1. Mg3LaN3 [P2/c, No. 13]: r2SCAN density 4.32 g/cm3, E_hull (compound itself excluded from the hull) 64 meV per atom, cohesive energy (E_coh) 4.38 eV per atom
2. Ga3SbAs2 [Cc, No. 9]: r²SCAN+rVV10 computed bandgap energy 0.80 eV
3. (114) Cr5B3 surface [I4/mcm, No. 140], spin polarization neglected: r2SCAN E_surf 3.71 J/m2
4. TaTi5C5 [C2/m, No. 12]: r2SCAN heat of formation -0.94 eV per atom
5. NiAuO5N [P-1, No. 2]: r²SCAN+rVV10 (remark: the magnetic order is undecided) magnetization M 0.06 Bohr magnetons per atom
6. CoMn6Nb4Si [P-3m1, No. 164]: PBEsol heat of formation -0.30 eV per atom
7. MgLi4Cs6As28 [Fd-3m, No. 227]: HSE06 volume per atom 45.7 Å³ per atom
8. FeMnZr [Amm2, No. 38], double counting: fixed, kelvin: 600: PBEsol+DMFT at 600 K with a fixed double counting magnetic-ion character at the poorer band edge in DMFT, set to 0 if gapless or if a wide band determines the gap 0.00 %
9. VAlBO4 [Pnma, No. 62]: r²SCAN+U density 4.00 g/cm3, E_hull (compound itself excluded from the hull) 8 meV per atom
10. AlSc2 [P63/mmc, No. 194]: r2SCAN highest magnetic moment on any atom 0.31 μ_B, spontaneous magnetization 0.14 T, absolute value of the spin polarization at EF 53 %, energy advantage of parallel spin alignment over the best alternative arrangement 7.7 meV per magnetic atom
11. Cu3FeRh4O9 [P-6m2]: r²SCAN+U E_hull (compound itself excluded from the hull) 16 meV per atom
12. NaHg6InSi4O4F24 [C2]: HSEsol bandgap calculated with spin–orbit coupling (SOC) 2.96 eV, density 6.91 g/cm3, E_hull (compound itself excluded from the hull) 79 meV per atom